First-principles data

Crystal & Case & Method & Remark & Switching barrier Eb [meV per formula unit] \\
\hline
sodium- and aluminum-codoped wurtzite ZnO, with 25% and 25% of cation sites occupied, respectively & no applied stress, one quasirandom Zn24Na12Al12O48 supercell, lowest-energy route found for polarity inversion of 48 f.u., path unconstrained & HSE06 on r²SCAN+rVV10 geometries & not checked against measurements & 16.8 \\